{"formula": "AlAg2Mn2S6", "case": "(010)-oriented slab, about 10 Å thick, orientation given in the ordered crystal's axes, with oxygen in place of the outermost sulfur", "xc": "HSE06", "magnetic moment [Bohr magnetons per atom]": 0.64}
{"formula": "In5CP4", "sg": "I4/m, No. 87", "xc": "r2SCAN", "reflectance (589 nm) [%]": 39.30, "589 nm refractive index": 3.818, "extinction coefficient κ (λ = 589 nm)": 1.396, "193 nm refractive index": 1.125, "extinction coefficient κ (λ = 193 nm)": 1.736}
{"formula": "Ni2Co6Fe", "case": "(001)-oriented slab, about 10 Å thick, orientation given in the ordered crystal's axes, with platinum in place of the outermost cobalt", "xc": "PBEsol", "D(E) averaged from about 0.2 eV below to about 0.2 eV above E_F [states/eV per atom]": 1.246, "spin polarization near E_F [%]": -58.84, "largest on-site spin moment [Bohr magnetons]": 2.693}
{"formula": "BaCaZn", "sg": "P4/nmm", "case": "(110) surface, 5.4 Å film", "xc": "PBEsol", "D(E) averaged from about 0.2 eV below to about 0.2 eV above E_F [states/eV per atom]": 1.095}